Simulation summary

* KNaAl2Si2 (space group P4mm, #99): r²SCAN+rVV10 (remark: doubtful: it includes the strain energy of another functional's geometry) formation energy from the elements -0.14 eV/atom